Simulation summary

crystal	symmetry	lab value	functional	formation energy per atom [eV per atom]
Fe2P	P-62m	formation enthalpy = -160.25 kJ/mol (298 K)	rev-vdW-DF2	-0.47